Relaxed structures from a DFT study of interstitial Mn in InAl3P4 (P-43m)

They can include metastable forms and reference structures, such as a clean host or a free molecule. Learned potentials proposed many of the starting structures, and made any amorphous part.

A periodic cell (Al18In6MnP24, charge +3, atomic moments summing to 3.6 μB), relaxed in r2SCAN:
49
Lattice="-5.5794 -5.5794 5.5794 -5.5794 5.5794 5.5794 -5.5794 0 -11.1589" pbc="T T T"
P -7.034 -1.445 -9.681
P -7.085 1.431 -7.011
Al -8.375 -2.789 -5.722
In -5.492 0.066 -5.67
Al -8.406 2.789 -5.577
P -9.74 -4.119 -4.151
P -7.008 -1.482 -4.148
P -9.721 1.448 -4.136
Al -11.31 -2.791 -2.801
Mn -8.369 -2.797 -2.794
Al -2.776 0 -2.775
Al -8.371 0.084 -2.789
Al -11.156 2.788 -2.816
Al -5.594 2.791 -2.765
P -12.594 1.434 -1.491
P -9.703 4.082 -1.45
P -7.012 -4.116 -1.425
P -9.743 -1.481 -1.427
P -4.092 -1.435 -1.425
P -7.024 1.448 -1.44
In -5.572 -0.001 0.012
Al -8.336 2.788 0.003
Al -8.368 -2.787 0.138
In -11.236 0.056 0.078
P -12.62 -1.49 1.45
P -9.662 1.432 1.435
P -4.133 1.463 1.449
P -9.732 -4.144 1.499
P -7.018 -1.437 1.478
P -7.044 4.138 1.457
Al -5.582 -2.791 2.789
Al -13.949 -0.088 2.789
Al -8.345 0.004 2.81
Al -2.819 0.005 2.766
Al -11.005 2.79 2.802
Al -5.582 2.781 2.787
P -7.052 -4.094 4.111
P -9.701 -1.454 4.097
P -4.145 -1.438 4.1
P -7.031 1.464 4.128
In -5.682 5.509 5.475
Al -8.393 -2.795 5.577
In -5.591 -0.001 5.565
Al -8.346 2.787 5.583
In -11.042 -0.075 5.675
P -7.069 -1.435 7.005
P -9.687 1.488 7.049
Al -8.384 -0.002 8.355
P -9.696 -1.45 9.696

A periodic cell (Al18In6MnP24, charge +1, atomic moments summing to 3.8 μB), relaxed in r2SCAN:
49
Lattice="-5.5794 -5.5794 5.5794 -5.5794 5.5794 5.5794 -5.5794 0 -11.1589" pbc="T T T"
P -7.021 1.414 -7.051
P -9.69 4.115 -7.013
Al -8.373 -2.756 -5.583
In -5.563 -0.009 -5.58
Al -8.366 2.674 -5.583
P -9.718 -4.14 -4.107
P -7.025 -1.459 -4.13
P -9.713 1.419 -4.112
P -12.632 4.094 -4.099
Al -11.199 -2.784 -2.784
Al -5.571 -2.78 -2.791
Al -8.347 -0.005 -2.792
Al -2.805 0.006 -2.8
Al -11.12 2.794 -2.801
P -9.68 -1.489 -1.49
P -4.121 -1.443 -1.458
P -12.599 1.442 -1.469
P -7.03 1.468 -1.468
P -7.012 -4.105 -1.447
P -9.688 4.116 -1.45
Al -8.356 -2.788 0.003
Mn -13.946 -0.008 0.001
In -11.018 0.011 -0.012
In -5.58 0.006 -0.007
In -0.133 0.014 -0.002
Al -8.344 2.797 0.001
P -9.705 -4.116 1.44
P -12.627 -1.463 1.425
P -7.034 -1.442 1.452
P -9.672 1.479 1.47
P -4.133 1.463 1.459
P -7.032 4.147 1.453
Al -11.133 -2.791 2.796
Al -5.589 -2.783 2.784
Al -8.351 0.006 2.794
Al -2.809 -0.004 2.785
Al -5.606 2.785 2.776
Al -13.933 0.024 2.857
P -7.068 -4.099 4.107
P -4.133 -1.461 4.118
P -9.698 -1.437 4.117
P -7.029 1.461 4.136
Al -8.395 -2.781 5.579
In -11.153 0 5.574
In -5.586 -0.008 5.572
Al -8.378 2.792 5.57
P -7.046 -1.456 7.022
P -9.721 1.476 7.021
Al -8.387 0.022 8.3

A periodic cell (Al18In6MnP24, charge -1, atomic moments summing to 2.7 μB), relaxed in r2SCAN with forces of up to 0.12 eV/Å left:
49
Lattice="-5.5794 -5.5794 5.5794 -5.5794 5.5794 5.5794 -5.5794 0 -11.1589" pbc="T T T"
Al -8.372 0.009 -8.358
P -7.037 1.469 -7.038
Al -8.383 -2.791 -5.577
In -5.557 0.016 -5.611
Al -8.369 2.785 -5.571
P -9.745 -4.149 -4.17
P -7.017 -1.43 -4.148
P -9.717 1.458 -4.131
Al -11.153 -2.787 -2.804
Mn -8.364 -2.789 -2.8
Al -5.587 -2.791 -2.777
Al -13.944 0.013 -2.79
Al -8.369 0.023 -2.793
Al -2.798 0.014 -2.791
Al -11.157 2.785 -2.784
Al -5.583 2.784 -2.794
P -4.12 -1.451 -1.458
P -12.617 1.463 -1.453
P -9.697 4.12 -1.466
P -7.002 -4.149 -1.41
P -9.721 -1.427 -1.435
P -7.024 1.458 -1.449
Al -8.359 -2.788 -0.003
In -11.19 0.017 0.035
In -5.58 -0.008 -0.002
Al -8.374 2.787 -0.01
P -9.705 -4.117 1.451
P -12.626 -1.463 1.469
P -7.033 -1.453 1.457
P -1.481 -1.476 1.478
P -9.704 1.467 1.458
P -4.121 1.457 1.453
P -7.054 4.109 1.473
Al -5.58 -2.787 2.789
Al -13.951 0.011 2.787
Al -8.37 0.009 2.778
Al -5.58 2.778 2.79
P -7.029 -4.124 4.123
P -9.683 -1.472 4.104
P -4.127 -1.453 4.121
P -7.039 1.456 4.127
Al -8.36 -2.795 5.579
In -11.14 -0.062 5.595
In -5.581 -0.01 5.582
Al -8.382 2.785 5.578
In -5.607 5.514 5.565
P -7.042 -1.454 7.037
P -9.711 1.455 7.034
P -9.687 -1.469 9.686

A periodic cell (Al18In6MnP24, charge -3), relaxed in r2SCAN with forces of up to 0.11 eV/Å left:
49
Lattice="-5.5794 -5.5794 5.5794 -5.5794 5.5794 5.5794 -5.5794 0 -11.1589" pbc="T T T"
Al -8.363 0.004 -8.351
P -9.694 -1.461 -7.024
P -7.022 1.476 -7.049
In -11.142 -0.01 -5.564
In -5.56 0.013 -5.606
Al -8.354 2.78 -5.564
In -11.152 5.544 -5.575
Al -8.368 -2.788 -5.496
P -9.753 -4.144 -4.176
P -7.006 -1.404 -4.164
P -12.599 -1.46 -4.111
P -9.7 1.452 -4.117
Al -11.071 -2.787 -2.79
Mn -8.353 -2.838 -2.789
Al -5.678 -2.789 -2.792
Al -8.368 -0.069 -2.791
Al -13.93 0.008 -2.78
Al -2.813 0.011 -2.802
Al -11.151 2.78 -2.773
Al -5.595 2.782 -2.806
P -4.141 -1.461 -1.475
P -7.042 1.454 -1.46
P -9.686 4.136 -1.479
P -6.991 -4.152 -1.398
P -9.739 -1.407 -1.427
P -12.628 1.473 -1.435
Al -8.371 -2.785 -0.084
In -11.178 0.014 0.03
In -5.596 -0.01 -0.021
Al -8.389 2.784 -0.014
P -9.695 -4.101 1.436
P -7.048 -1.457 1.441
P -4.122 1.445 1.445
P -12.639 -1.443 1.478
P -9.72 1.48 1.472
P -7.049 4.104 1.471
Al -5.582 -2.779 2.788
Al -8.379 0.006 2.772
Al -13.95 0.087 2.789
Al -5.582 2.772 2.789
P -7.033 -4.134 4.113
P -9.686 -1.477 4.114
P -7.041 1.448 4.135
P -4.113 4.102 4.108
Al -8.346 -2.793 5.581
In -11.166 -0.036 5.574
Al -8.398 2.79 5.577
P -9.707 1.446 7.045
P -7.054 4.103 7.043

A periodic cell (Al18In6MnP24, charge +5, atomic moments summing to 2.3 μB), relaxed in r2SCAN:
49
Lattice="-5.5794 -5.5794 5.5794 -5.5794 5.5794 5.5794 -5.5794 0 -11.1589" pbc="T T T"
P -7.058 -1.433 -9.655
P -7.129 1.422 -6.998
Al -8.393 -2.782 -5.742
In -5.471 0.13 -5.693
Al -8.43 2.798 -5.574
P -9.695 -4.088 -4.073
P -7.076 -1.497 -4.078
P -9.751 1.472 -4.137
Al -11.377 -2.788 -2.787
Mn -8.389 -2.781 -2.778
Al -8.386 0.171 -2.778
Al -11.175 2.801 -2.809
Al -2.786 0.008 -2.75
Al -5.603 2.803 -2.749
P -7.086 -4.088 -1.479
P -9.702 -1.501 -1.474
P -15.276 -1.437 -1.459
P -12.611 1.439 -1.504
P -4.103 -1.426 -1.405
P -7.024 1.473 -1.415
P -9.738 4.069 -1.416
In -5.583 0.004 0.024
Al -8.344 2.801 0.022
In -11.296 0.129 0.129
Al -8.381 -2.783 0.187
P -12.617 -1.507 1.438
P -9.647 1.427 1.445
P -9.746 -4.143 1.531
P -7.022 -1.428 1.489
P -4.152 1.479 1.462
P -7.074 4.152 1.477
Al -5.598 -2.784 2.802
Al -13.967 -0.164 2.801
Al -8.341 0.008 2.831
Al -2.854 0.006 2.772
Al -10.981 2.791 2.812
Al -5.604 2.791 2.799
P -7.062 -4.069 4.135
P -9.713 -1.438 4.096
P -4.172 -1.43 4.115
P -7.043 1.477 4.142
In -5.75 5.456 5.44
Al -8.419 -2.785 5.591
In -5.61 0.007 5.573
Al -8.351 2.793 5.595
In -11.015 -0.121 5.735
P -7.088 -1.423 7.007
P -9.712 1.511 7.052
Al -8.406 0.008 8.352

A periodic cell (Al18In6MnP24, charge +5, atomic moments summing to 3.5 μB), relaxed in r2SCAN:
49
Lattice="-5.5794 -5.5794 5.5794 -5.5794 5.5794 5.5794 -5.5794 0 -11.1589" pbc="T T T"
P -7.046 -1.432 -9.646
P -7.114 1.439 -6.999
Al -8.39 -2.789 -5.715
In -5.509 0.073 -5.668
Al -8.415 2.797 -5.562
P -9.719 -4.082 -4.093
P -7.029 -1.473 -4.109
P -9.744 1.476 -4.129
Al -11.356 -2.79 -2.805
Mn -8.389 -2.758 -2.774
Al -2.789 0.013 -2.758
Al -8.385 0.108 -2.781
Al -11.173 2.792 -2.792
Al -5.609 2.792 -2.766
P -7.057 -4.083 -1.457
P -15.272 -1.435 -1.451
P -12.607 1.441 -1.479
P -9.754 -1.467 -1.437
P -4.091 -1.421 -1.406
P -7.035 1.476 -1.424
P -9.725 4.088 -1.427
In -5.601 -0.007 0.01
Al -8.356 2.795 0.016
In -11.252 0.063 0.096
Al -8.382 -2.791 0.154
P -9.664 1.438 1.45
P -9.752 -4.14 1.507
P -12.627 -1.483 1.451
P -7.029 -1.431 1.485
P -4.141 1.485 1.468
P -7.075 4.15 1.477
Al -5.598 -2.778 2.802
Al -13.966 -0.127 2.801
Al -8.354 -0.009 2.822
Al -2.845 -0.001 2.781
Al -10.994 2.792 2.824
Al -5.595 2.798 2.802
P -7.061 -4.073 4.128
P -9.728 -1.445 4.092
P -4.165 -1.431 4.117
P -7.063 1.487 4.135
In -5.734 5.468 5.461
Al -8.418 -2.781 5.572
In -5.592 -0.006 5.587
Al -8.359 2.805 5.612
In -11.03 -0.109 5.712
P -7.106 -1.422 7.004
P -9.712 1.508 7.061
Al -8.401 0.011 8.359

A periodic cell (Al18In6MnP24, charge -2, atomic moments summing to 2.1 μB), relaxed in r2SCAN with forces of up to 0.21 eV/Å left:
49
Lattice="-5.5794 -5.5794 5.5794 -5.5794 5.5794 5.5794 -5.5794 0 -11.1589" pbc="T T T"
Al -8.363 0.015 -8.362
P -7.019 1.467 -7.043
Al -8.376 -2.79 -5.6
In -11.153 -0.002 -5.573
In -5.551 0.015 -5.603
Al -8.352 2.786 -5.57
P -9.745 -4.135 -4.216
P -7.03 -1.423 -4.173
P -12.597 -1.46 -4.118
P -9.699 1.455 -4.127
Al -11.097 -2.796 -2.793
Mn -8.36 -2.829 -2.793
Al -5.65 -2.795 -2.788
Al -13.935 0.001 -2.796
Al -8.371 -0.029 -2.789
Al -2.808 0.002 -2.785
Al -11.145 2.789 -2.792
Al -5.599 2.79 -2.788
P -4.142 -1.462 -1.465
P -12.611 1.461 -1.47
P -7.043 1.456 -1.45
P -9.69 4.137 -1.478
P -6.999 -4.14 -1.36
P -9.713 -1.432 -1.411
Al -8.366 -2.79 0.021
In -11.187 0.02 0.021
In -5.585 -0.003 -0.013
Al -8.391 2.789 -0.008
P -4.123 1.454 1.446
P -9.713 -4.118 1.471
P -1.479 -1.473 1.465
P -12.632 -1.44 1.475
P -7.033 -1.439 1.466
P -9.723 1.471 1.468
P -7.053 4.107 1.473
Al -5.583 -2.789 2.789
Al -8.378 0.016 2.783
Al -13.95 0.071 2.788
Al -5.582 2.776 2.789
P -7.032 -4.134 4.121
P -9.681 -1.475 4.113
P -4.129 -1.441 4.11
P -7.041 1.457 4.134
P -4.106 4.103 4.104
Al -8.347 -2.795 5.584
In -11.144 -0.064 5.591
Al -8.396 2.786 5.577
In -5.594 5.515 5.564
P -9.711 1.445 7.039

A periodic cell (Al18In6MnP24, atomic moments summing to 3.1 μB), relaxed in r2SCAN with forces of up to 0.11 eV/Å left:
49
Lattice="-5.5794 -5.5794 5.5794 -5.5794 5.5794 5.5794 -5.5794 0 -11.1589" pbc="T T T"
P -9.704 -1.455 -7.029
P -7.055 1.446 -7.027
Al -8.355 -2.781 -5.584
In -5.519 0.024 -5.643
Al -8.381 2.778 -5.571
P -6.994 -1.38 -4.182
P -9.757 -4.158 -4.127
P -9.725 1.459 -4.123
Al -11.232 -2.793 -2.806
Mn -8.333 -2.805 -2.814
Al -5.594 -2.784 -2.8
Al -8.35 0.038 -2.809
Al -2.797 -0.002 -2.79
Al -11.172 2.787 -2.791
Al -5.592 2.779 -2.782
P -9.715 -1.466 -1.45
P -4.13 -1.46 -1.461
P -12.618 1.45 -1.452
P -9.691 4.095 -1.472
P -7.037 -4.171 -1.388
P -7.034 1.458 -1.436
In -11.182 0.017 0.03
In -5.575 -0.005 -0.006
Al -8.369 2.789 0.009
Al -8.354 -2.793 0.066
P -12.605 -1.481 1.442
P -9.715 -4.129 1.47
P -7.024 -1.432 1.471
P -1.46 -1.447 1.459
P -9.707 1.457 1.464
P -4.129 1.453 1.454
P -7.037 4.13 1.458
Al -5.582 -2.781 2.798
Al -13.929 -0.047 2.777
Al -8.369 0.012 2.795
Al -2.8 -0.001 2.791
Al -5.585 2.781 2.785
P -7.049 -4.115 4.115
P -9.694 -1.468 4.106
P -7.039 1.462 4.133
P -4.113 4.108 4.11
In -5.612 5.542 5.524
Al -8.376 -2.795 5.579
In -11.098 -0.038 5.614
In -5.579 0 5.574
Al -8.373 2.798 5.58
P -7.057 -1.434 7.019
P -9.699 1.475 7.049
Al -8.374 0.009 8.373

A periodic cell (Al18In6MnP24, charge +2, atomic moments summing to 4.3 μB), relaxed in r2SCAN:
49
Lattice="-5.5794 -5.5794 5.5794 -5.5794 5.5794 5.5794 -5.5794 0 -11.1589" pbc="T T T"
P -7.068 1.442 -7.03
Al -8.379 -2.785 -5.677
In -5.514 0.065 -5.65
Al -8.39 2.788 -5.586
P -9.742 -4.162 -4.158
P -7 -1.425 -4.159
P -9.723 1.463 -4.14
Al -11.266 -2.784 -2.8
Mn -8.369 -2.793 -2.792
Al -2.779 -0.002 -2.781
Al -8.371 0.095 -2.789
Al -11.166 2.789 -2.806
Al -5.577 2.789 -2.775
P -12.611 1.444 -1.481
P -7.002 -4.163 -1.421
P -9.741 -1.428 -1.423
P -4.103 -1.442 -1.436
P -7.02 1.464 -1.439
P -9.712 4.088 -1.447
In -5.571 0 0.005
Al -8.351 2.79 0.008
Al -8.362 -2.783 0.098
In -11.225 0.065 0.067
P -12.609 -1.489 1.445
P -9.71 -4.135 1.48
P -1.467 -1.456 1.468
P -7.018 -1.437 1.471
P -9.674 1.443 1.451
P -4.131 1.458 1.451
P -7.042 4.121 1.468
Al -5.582 -2.795 2.79
Al -13.951 -0.097 2.788
Al -8.353 0.001 2.808
Al -2.81 0.002 2.772
Al -11.057 2.794 2.799
Al -5.581 2.776 2.79
P -7.043 -4.109 4.12
P -9.693 -1.461 4.11
P -4.142 -1.441 4.107
P -7.034 1.46 4.128
In -5.66 5.503 5.499
Al -8.381 -2.798 5.58
In -5.59 0.002 5.567
Al -8.361 2.781 5.581
In -11.08 -0.077 5.654
P -7.057 -1.437 7.012
P -9.701 1.469 7.04
Al -8.384 -0.002 8.36
P -9.697 -1.461 9.691

A periodic cell (Al18In6MnP24, charge +4, atomic moments summing to 3 μB), relaxed in r2SCAN:
49
Lattice="-5.5794 -5.5794 5.5794 -5.5794 5.5794 5.5794 -5.5794 0 -11.1589" pbc="T T T"
P -7.038 -1.444 -9.663
P -7.089 1.424 -7
Al -8.381 -2.791 -5.73
In -5.481 0.068 -5.673
Al -8.404 2.783 -5.572
P -9.708 -4.092 -4.103
P -7.019 -1.479 -4.125
P -9.73 1.453 -4.14
Al -11.34 -2.798 -2.802
Mn -8.372 -2.767 -2.786
Al -2.772 0.007 -2.771
Al -8.372 0.11 -2.791
Al -11.158 2.782 -2.81
Al -5.59 2.785 -2.769
P -7.037 -4.092 -1.471
P -15.258 -1.449 -1.464
P -12.602 1.436 -1.493
P -9.733 -1.473 -1.443
P -4.085 -1.432 -1.426
P -7.016 1.453 -1.439
P -9.71 4.072 -1.443
In -5.565 0 0.011
Al -8.338 2.781 0
Al -8.363 -2.794 0.145
In -11.249 0.061 0.078
P -12.612 -1.498 1.444
P -9.658 1.424 1.425
P -9.727 -4.145 1.499
P -7.013 -1.434 1.47
P -4.133 1.464 1.451
P -7.057 4.138 1.458
Al -5.582 -2.784 2.787
Al -13.951 -0.134 2.789
Al -8.34 0.006 2.801
Al -2.823 0.008 2.776
Al -10.977 2.784 2.8
Al -5.583 2.782 2.787
P -7.04 -4.081 4.124
P -9.697 -1.453 4.082
P -4.152 -1.434 4.105
P -7.031 1.465 4.126
In -5.714 5.458 5.449
Al -8.401 -2.79 5.58
In -5.597 0 5.564
Al -8.337 2.792 5.581
In -11.016 -0.119 5.697
P -7.074 -1.432 7.003
P -9.699 1.499 7.036
Al -8.385 0.005 8.348

A periodic cell (Al18In6MnP24, charge +2, atomic moments summing to 4.3 μB), relaxed in r2SCAN:
49
Lattice="-5.5794 -5.5794 5.5794 -5.5794 5.5794 5.5794 -5.5794 0 -11.1589" pbc="T T T"
P -7.035 -1.451 -9.682
P -9.704 -1.462 -7.018
P -7.067 1.46 -7.041
Al -8.392 -2.81 -5.576
In -11.157 -0.013 -5.566
In -5.747 -0.025 -5.564
Al -8.396 2.776 -5.573
In -11.159 5.554 -5.567
P -9.723 -4.132 -4.119
P -12.61 -1.459 -4.11
P -7.075 -1.502 -4.075
P -9.709 1.45 -4.106
Al -11.168 -2.801 -2.783
Al -13.926 -0.015 -2.767
Al -8.397 -0.009 -2.772
Al -11.203 2.747 -2.806
Al -2.784 -0.014 -2.669
Al -5.618 2.8 -2.75
P -7.024 1.411 -1.45
P -7.032 -4.151 -1.431
P -15.279 -1.452 -1.444
P -9.722 -1.465 -1.449
P -4.127 -1.487 -1.415
P -12.615 1.449 -1.425
P -9.698 4.112 -1.431
Al -8.367 -2.7 0.017
In -11.168 -0.014 0.003
In -5.567 -0.015 0.028
Al -8.369 2.672 0.017
Mn -8.364 5.561 0.015
P -12.609 -1.485 1.446
P -9.702 -4.152 1.465
P -7.013 -1.462 1.483
P -9.714 1.412 1.485
P -4.123 1.447 1.46
P -7.034 4.115 1.465
Al -13.95 -0.012 2.7
Al -5.569 -2.802 2.817
Al -8.341 -0.009 2.807
Al -2.809 -0.015 2.8
Al -5.533 2.746 2.84
Al -11.12 2.801 2.781
P -9.661 -1.505 4.107
P -7.03 1.452 4.138
P -7.018 -4.129 4.153
Al -8.346 -2.809 5.611
In -10.984 -0.025 5.595
Al -8.342 2.778 5.606
P -9.669 1.462 7.075

A periodic cell (Al18In6MnP24, charge -1, atomic moments summing to 2.9 μB), relaxed in r2SCAN:
49
Lattice="-5.5794 -5.5794 5.5794 -5.5794 5.5794 5.5794 -5.5794 0 -11.1589" pbc="T T T"
Al -8.323 -0.009 -8.378
P -9.672 -1.462 -7.056
P -6.987 1.447 -7.051
Al -8.343 -2.794 -5.598
In -5.54 -0.112 -5.606
In -11.128 -0.011 -5.6
Al -8.346 2.772 -5.596
P -9.671 -4.138 -4.161
P -12.576 4.126 -4.151
P -12.584 -1.46 -4.145
P -7.025 -1.476 -4.12
P -9.674 1.439 -4.146
Al -11.118 -2.804 -2.829
Al -13.912 -0.007 -2.813
Al -8.348 0.007 -2.793
Al -2.762 -0.009 -2.829
Al -11.119 2.784 -2.825
P -6.991 -4.137 -1.481
P -15.241 -1.464 -1.484
P -9.656 -1.476 -1.487
P -4.086 -1.456 -1.477
P -6.995 1.44 -1.466
P -12.592 1.471 -1.491
P -9.637 4.099 -1.508
Mn -11.118 -2.781 -0.016
Al -8.317 -2.802 -0.028
In -5.536 -0.007 -0.013
In -11.121 0.07 -0.027
Al -8.319 2.784 -0.027
P -9.676 -4.133 1.424
P -12.584 -1.476 1.436
P -6.998 -1.459 1.435
P -9.655 1.471 1.442
P -4.079 1.452 1.44
P -6.99 4.121 1.427
Al -13.895 0.008 2.745
Al -11.126 -2.805 2.781
Al -5.547 -2.795 2.765
Al -8.334 -0.006 2.763
Al -11.126 2.785 2.776
Al -5.54 2.785 2.767
P -7.008 -4.125 4.096
P -9.659 -1.461 4.094
P -6.998 1.452 4.101
In -11.114 -0.01 5.547
Al -8.335 -2.79 5.557
Al -8.33 2.788 5.556
P -9.667 1.453 7.01
In -11.125 -0.008 11.118

A periodic cell (Al18In6MnP24, charge -1, atomic moments summing to 2.7 μB), relaxed in r2SCAN with forces of up to 0.28 eV/Å left:
49
Lattice="-5.5794 -5.5794 5.5794 -5.5794 5.5794 5.5794 -5.5794 0 -11.1589" pbc="T T T"
P -7.054 1.473 -7.093
Al -8.406 -2.806 -5.622
In -5.619 0.028 -5.632
Al -8.388 2.781 -5.613
P -9.711 -4.224 -4.257
P -9.735 1.455 -4.171
P -7.043 -1.451 -4.146
Al -11.096 -2.782 -2.79
Mn -8.519 -2.837 -2.803
Al -5.613 -2.796 -2.81
Al -8.416 0.018 -2.812
Al -2.833 -0.005 -2.804
Al -11.171 2.779 -2.826
Al -5.609 2.764 -2.797
P -4.157 -1.457 -1.46
P -12.64 1.47 -1.505
P -7.072 1.457 -1.463
P -9.751 4.103 -1.466
P -7.084 -4.131 -1.449
P -9.728 -1.374 -1.372
In -0.108 -0.048 -0.061
Al -8.419 -2.785 0.031
In -11.269 0.035 0.021
In -5.621 0 -0.019
Al -8.42 2.771 -0.013
P -9.75 -4.144 1.448
P -1.506 -1.47 1.45
P -9.747 1.444 1.45
P -4.158 1.456 1.427
P -7.086 4.111 1.445
P -12.643 -1.495 1.451
P -7.058 -1.448 1.454
Al -5.601 -2.783 2.777
Al -14.003 -0.044 2.751
Al -8.405 0 2.779
Al -2.825 0.009 2.768
Al -5.614 2.781 2.769
P -7.087 -4.107 4.09
P -9.738 -1.459 4.11
P -4.151 -1.442 4.104
P -7.071 1.455 4.113
P -4.155 4.119 4.096
Al -8.395 -2.776 5.572
In -11.191 -0.018 5.584
In -5.62 -0.016 5.565
Al -8.41 2.786 5.566
P -7.042 -1.47 7.037
P -9.737 1.453 7.021
Al -8.393 -0.009 8.346

A periodic cell (Al18In6MnP24, charge +2, atomic moments summing to 4.3 μB), relaxed in r2SCAN:
49
Lattice="-5.5794 -5.5794 5.5794 -5.5794 5.5794 5.5794 -5.5794 0 -11.1589" pbc="T T T"
P -7.044 1.405 -7.034
Al -8.38 -2.93 -5.586
Mn -8.382 -0.043 -5.593
In -5.419 -0.047 -5.589
Al -8.384 2.856 -5.588
P -9.729 -4.192 -4.123
P -7.049 -1.486 -4.14
P -9.718 1.404 -4.139
Al -11.132 -2.803 -2.823
Al -2.782 -0.039 -2.794
Al -11.211 2.778 -2.776
Al -5.584 2.755 -2.791
Al -8.379 -0.036 -2.692
P -7.043 -4.153 -1.466
P -4.134 -1.476 -1.471
P -12.618 1.389 -1.476
P -7.03 1.428 -1.451
P -9.675 4.053 -1.498
P -9.721 -1.507 -1.438
Al -8.353 -2.824 0.001
In -5.592 -0.051 -0.012
In -11.16 -0.033 0.004
Al -8.358 2.75 0.007
P -9.712 1.426 1.436
P -4.158 1.424 1.433
P -7.04 4.098 1.445
P -9.683 -4.14 1.468
P -12.608 -1.485 1.454
P -7.049 -1.472 1.452
Al -5.64 -2.855 2.748
Al -2.807 -0.034 2.677
Al -13.935 -0.032 2.78
Al -8.403 -0.039 2.777
Al -11.128 2.724 2.813
Al -5.601 2.754 2.772
P -7.051 -4.153 4.128
P -9.719 -1.487 4.117
P -4.132 -1.49 4.123
P -7.082 1.44 4.093
P -4.157 4.094 4.104
Al -8.405 -2.831 5.559
In -11.168 -0.034 5.569
In -5.762 -0.044 5.568
Al -8.411 2.754 5.561
In -5.605 5.542 5.556
P -9.722 1.429 7.031
P -7.046 4.073 7.002
P -7.084 -1.524 7.057
Al -8.409 -0.032 8.359

A periodic cell (Al18In6MnP24, atomic moments summing to 3.2 μB), relaxed in r2SCAN:
49
Lattice="-5.5794 -5.5794 5.5794 -5.5794 5.5794 5.5794 -5.5794 0 -11.1589" pbc="T T T"
P -7.028 1.438 -7.077
In -5.532 -0.109 -5.657
Al -8.399 2.776 -5.655
Al -8.361 -2.782 -5.637
P -9.677 -4.134 -4.185
P -7.015 -1.474 -4.175
P -9.679 1.447 -4.18
Al -8.321 0.018 -2.861
Al -11.133 2.79 -2.866
Al -11.111 -2.79 -2.839
Al -2.743 -0.003 -2.848
P -7.008 -4.135 -1.52
P -9.651 -1.409 -1.541
P -4.088 -1.447 -1.515
P -12.612 1.488 -1.534
P -7 1.451 -1.506
P -9.64 4.092 -1.548
Mn -11.126 -2.781 -0.075
Al -8.346 -2.787 -0.084
In -5.547 -0.008 -0.053
In -11.094 0.132 -0.097
Al -8.321 2.79 -0.055
P -9.689 -4.136 1.411
P -12.546 -1.464 1.356
P -7.018 -1.46 1.389
P -9.655 1.486 1.42
P -4.098 1.459 1.397
P -6.995 4.128 1.391
Al -5.555 -2.787 2.721
Al -13.914 0.003 2.718
Al -8.333 0 2.73
Al -2.766 -0.009 2.714
Al -11.131 2.798 2.748
Al -5.554 2.785 2.732
Al -11.11 -2.8 2.786
P -7.01 -4.109 4.065
P -4.099 -1.451 4.058
P -9.657 -1.445 4.075
P -7.003 1.452 4.071
Al -8.334 -2.786 5.534
In -11.125 0.006 5.518
In -5.552 -0.01 5.523
Al -8.339 2.787 5.516
P -6.999 -1.456 6.992
P -9.676 1.46 6.973
P -7.003 4.127 6.964
Al -8.343 0.002 8.304
P -9.685 -1.442 9.634
In -11.14 0.009 11.091

A periodic cell (Al18In6MnP24, charge -1, atomic moments summing to 2.9 μB), relaxed in r2SCAN:
49
Lattice="-5.5794 -5.5794 5.5794 -5.5794 5.5794 5.5794 -5.5794 0 -11.1589" pbc="T T T"
P -7.06 -1.446 -9.67
P -9.736 -1.447 -6.994
P -7.077 1.465 -7.005
P -9.73 4.128 -7.006
In -5.613 0.009 -5.561
Al -8.4 -2.782 -5.541
In -11.185 0.007 -5.533
Al -8.404 2.799 -5.544
P -9.739 -4.116 -4.09
P -12.646 -1.446 -4.084
P -7.064 -1.44 -4.094
P -9.727 1.464 -4.079
Al -11.196 -2.783 -2.755
Al -5.61 -2.781 -2.765
Al -2.808 0.019 -2.771
Al -11.189 2.795 -2.753
Al -5.614 2.789 -2.77
Al -8.391 0 -2.737
P -7.081 -4.096 -1.43
P -9.742 -1.45 -1.416
P -4.13 -1.467 -1.444
P -12.647 1.464 -1.417
P -7.061 1.461 -1.413
P -9.733 4.129 -1.424
Al -8.414 -2.782 0.042
In -5.612 -0.094 0.037
In -11.196 0.002 0.04
In -0.025 0.001 0.026
Al -8.418 2.788 0.042
Mn -5.612 2.815 0.039
P -9.741 -4.125 1.483
P -7.098 -1.464 1.52
P -12.657 -1.446 1.493
P -9.745 1.452 1.496
P -4.161 1.455 1.489
P -7.074 4.12 1.494
Al -5.619 -2.781 2.837
Al -13.982 0.007 2.829
Al -8.424 0.016 2.85
Al -2.833 -0.001 2.814
Al -5.618 2.785 2.836
P -7.063 -4.126 4.159
P -9.733 -1.466 4.16
P -7.067 1.452 4.172
Al -8.387 -2.795 5.617
In -11.19 0.089 5.616
Al -8.389 2.797 5.614
P -9.723 1.484 7.086
Al -8.402 0.004 8.404

A periodic cell (Al18In6MnP24, charge -1, atomic moments summing to 2.6 μB), relaxed in r2SCAN with forces of up to 0.16 eV/Å left:
49
Lattice="-5.5794 -5.5794 5.5794 -5.5794 5.5794 5.5794 -5.5794 0 -11.1589" pbc="T T T"
In -5.608 0.04 -11.094
Al -8.382 -0.028 -8.335
P -7.03 1.315 -6.942
Al -8.415 -2.773 -5.568
In -11.129 0.043 -5.589
Al -8.362 2.809 -5.632
In -5.519 -0.046 -5.508
P -9.757 -4.07 -4.079
P -7.073 -1.445 -4.109
P -9.714 1.507 -4.13
Al -5.622 -2.78 -2.781
Al -8.403 0.029 -2.794
Al -2.823 0.023 -2.785
Al -11.21 2.798 -2.798
Al -11.271 -2.768 -2.738
Mn -13.831 -2.74 -2.66
P -9.745 -1.427 -1.465
P -4.153 -1.444 -1.462
P -7.06 1.475 -1.456
P -9.728 4.12 -1.479
P -7.074 -4.108 -1.442
P -12.647 1.483 -1.436
Al -8.406 -2.75 -0.008
In -11.193 0.01 0
In -5.6 0.019 0
Al -8.408 2.802 -0.015
P -1.503 -1.46 1.444
P -12.667 -1.419 1.446
P -7.099 4.149 1.435
P -9.719 -4.075 1.476
P -7.07 -1.43 1.458
P -9.738 1.481 1.455
P -4.142 1.496 1.481
Al -11.218 -2.751 2.775
Al -5.637 -2.791 2.795
Al -13.991 0.031 2.79
Al -8.414 0.018 2.787
Al -5.668 2.808 2.789
P -7.064 -4.132 4.139
P -4.174 -1.475 4.118
P -9.763 -1.431 4.107
P -7.077 1.45 4.135
P -4.241 4.172 4.082
Al -8.406 -2.767 5.545
In -11.196 0.015 5.584
Al -8.409 2.789 5.572
P -7.108 -1.377 6.949
P -9.757 1.486 7.029
Al -8.406 0.067 8.37
